First-principles data

Q: What does r²SCAN+rVV10 give for Hf2O3Se (No. 62)?
A: The calculated density is 9.48 g/cm³, the energy relative to competing phases is 73 meV/atom and the cohesive energy of the solid is 7.32 eV atom⁻¹.

Q: What does r²SCAN+rVV10 give for BeAl2Ge2As4 (No. 7)?
A: The calculated density is 4.39 g/cm³, the energy relative to competing phases is 24 meV/atom and the cohesive energy of the solid is 3.88 eV atom⁻¹.

Q: What does r²SCAN+rVV10 give for TiO(CO3) (No. 2)?
A: The calculated density is 3.18 g/cm³, the energy relative to competing phases is 36 meV/atom and the cohesive energy of the solid is 6.35 eV atom⁻¹.

Task: estimate the r²SCAN+rVV10 result for AlSnTaO6 (P21).
Answer: calculated density 7.36 g/cm³, energy relative to competing phases 19 meV/atom and cohesive energy of the solid 6.44 eV atom⁻¹